With r2SCAN, we obtain for monoclinic Mg₆AuIn₃ (P2₁/m) a worst-axis ρ0λ of 15.5 ×10⁻¹⁶ Ω m². With r2SCAN+U, we obtain for CaLa2Mn3O9 (P-3c1) a worst-axis ρ0λ of 38.8 ×10⁻¹⁶ Ω m² and a current spin polarization of 100 %. Calculations on orthorhombic Hf₂AuC (Cmcm) with r2SCAN yield a worst-axis ρ0λ of 28.1 ×10⁻¹⁶ Ω m². With r2SCAN, we obtain for orthorhombic CaMg₃Pd (Pnma) a worst-axis ρ0λ of 20.0 ×10⁻¹⁶ Ω m². With r2SCAN, we obtain for orthorhombic Y₃Sc₂Rh₃ (Cmcm) a worst-axis ρ0λ of 46.1 ×10⁻¹⁶ Ω m². Calculations on Fe6Ni5Rh (Cmmm) with r2SCAN yield a worst-axis ρ0λ of 9.37 ×10⁻¹⁶ Ω m² and a current spin polarization of 37 %. Calculations on triclinic NbPd₄Cu₂ (P1) with r2SCAN yield a worst-axis ρ0λ of 43.1 ×10⁻¹⁶ Ω m². Calculations on CeThIr2P2 (P-3m1) with r2SCAN yield a worst-axis ρ0λ of 39.6 ×10⁻¹⁶ Ω m². Calculations on monoclinic Sr₂AuZnN (P2₁/m) with r2SCAN yield a worst-axis ρ0λ of 102 ×10⁻¹⁶ Ω m². Calculations on tetragonal YNbRu₂ (P4/mmm) with r2SCAN yield a worst-axis ρ0λ of 23.7 ×10⁻¹⁶ Ω m². Calculations on monoclinic Y₂PtGe₂ (C2/m) with r2SCAN yield a worst-axis ρ0λ of 34.3 ×10⁻¹⁶ Ω m² and a current spin polarization of 17 %. With r2SCAN, we obtain for hexagonal iridium trioxide (P6₃22) a worst-axis ρ0λ of 14.0 ×10⁻¹⁶ Ω m². With r2SCAN, we obtain for Sc2IrSi (Amm2) a worst-axis ρ0λ of 37.9 ×10⁻¹⁶ Ω m². Calculations on tetragonal Ta₅FeRu₄ (P4/mmm) with r2SCAN yield a worst-axis ρ0λ of 30.2 ×10⁻¹⁶ Ω m² and a current spin polarization of 5 %. Calculations on orthorhombic YRhGa (Pnma) with r2SCAN yield a worst-axis ρ0λ of 23.8 ×10⁻¹⁶ Ω m². With r2SCAN, we obtain for tetragonal Ca₂Pd₅Ga₂Al (P4/mbm) a worst-axis ρ0λ of 21.7 ×10⁻¹⁶ Ω m². Calculations on monoclinic Au₇In₂SnSb₂ (C2/m) with r2SCAN yield a worst-axis ρ0λ of 47.8 ×10⁻¹⁶ Ω m². With r2SCAN, we obtain for monoclinic Hf₂Ti₄In₃N₃ (C2/c) a worst-axis ρ0λ of 22.7 ×10⁻¹⁶ Ω m². Calculations on tetragonal Cu₂MgAlS₄ (I4̄2m) with r2SCAN yield a worst-axis ρ0λ of 90.8 ×10⁻¹⁶ Ω m² and a current spin polarization of -85 %. With r2SCAN+rVV10, we obtain for AcCr4Se8 (R-3m) a worst-axis ρ0λ of 747 ×10⁻¹⁶ Ω m² and a current spin polarization of 67 %. With r2SCAN, we obtain for orthorhombic BaCuPu₂N₄ (Cmcm) a worst-axis ρ0λ of 270 ×10⁻¹⁶ Ω m² and a current spin polarization of 100 %. With r2SCAN, we obtain for tetragonal Y₂RuSnC (P4/mmm) a worst-axis ρ0λ of 15.1 ×10⁻¹⁶ Ω m². Calculations on BaSr2 (Cmcm) with r2SCAN yield a worst-axis ρ0λ of 145 ×10⁻¹⁶ Ω m² and a current spin polarization of 43 %. With r2SCAN, we obtain for monoclinic Pt₈Ge₂B (C2/m) a worst-axis ρ0λ of 25.0 ×10⁻¹⁶ Ω m².